compound & case & theory & remark & result \\
\hline
Si(001)-(2×1):H surface with SB steps of the nonrebonded type, bare only at the reaction site & reaction SiH2CH3* + H* → SiH2* + CH4(g) (elimination from an adsorbed fragment; the group's CH3 leaves with the other site's H) at two neighbouring atoms of a step's edge (Si-SiH2CH3 and Si-H), 4.73 nm² cell & transition-state theory on RPBE//r2SCAN+rVV10 & not checked against measurements & log10 of the rate coefficient for crossing the barrier, in s⁻¹, at 400 °C -8.4; log10 of the rate coefficient for crossing the barrier, in s⁻¹, at 600 °C -3.6; log10 of the rate coefficient for crossing the barrier, in s⁻¹, at 800 °C -0.5; log10 of the rate coefficient for crossing the barrier, in s⁻¹, at 1000 °C 1.6 \\
hydroxylated α-Al$_2$O$_3$(0001) with 15.3 bridging OH/nm² & reaction O-H* + AlMe3 → O-AlMe2* + CH4 (first ligand exchange), 1.37 nm² cell & transition-state theory on r2SCAN+rVV10 & this method missed its lab check on barriers & log₁₀ of the first-order rate constant for reaction from the adsorbed state, in s⁻¹, at 100 °C 2.9; log₁₀ of the first-order rate constant for reaction from the adsorbed state, in s⁻¹, at 200 °C 4.9; log₁₀ of the first-order rate constant for reaction from the adsorbed state, in s⁻¹, at 300 °C 6.3; log₁₀ of the first-order rate constant for reaction from the adsorbed state, in s⁻¹, at 400 °C 7.2 \\
silanol-terminated SiO$_2$(101) in the α-cristobalite structure, α$_{OH}$ = 4.9 OH/nm² (single silanols only) & reaction O-Mo(NtBu)2(NMe2)* → O-Mo(NtBu)(NMe2)(NH)* + Me2C=CH2 (alkene elimination; following O-H* + Mo(NtBu)2(NMe2)2 → O-Mo(NtBu)2(NMe2)* + HNMe2; the grafted Mo is bonded to one O of the surface), 1.63 nm² cell & transition-state theory on HSE06-D3(BJ)//r2SCAN+rVV10 & not checked against measurements; a lower path may exist & common logarithm of the rate constant in s⁻¹ for going from an intermediate over the barrier at 100 °C -15.5; common logarithm of the rate constant in s⁻¹ for going from an intermediate over the barrier at 200 °C -9.3; common logarithm of the rate constant in s⁻¹ for going from an intermediate over the barrier at 300 °C -5.3; common logarithm of the rate constant in s⁻¹ for going from an intermediate over the barrier at 400 °C -2.4 \\
clean AlN(11-20) & reaction In (adatom) + Al (top layer) → In (top layer) + Al (adatom) (an adatom's exchange into the top layer), 1.07 nm² cell & transition-state theory on HSE06-D3(BJ)//r2SCAN+rVV10 & not checked against measurements & common logarithm of the rate constant in s⁻¹ for going from an intermediate over the barrier at 1100 °C 0.5; common logarithm of the rate constant in s⁻¹ for going from an intermediate over the barrier at 1350 °C 2.4; common logarithm of the rate constant in s⁻¹ for going from an intermediate over the barrier at 1600 °C 3.8 \\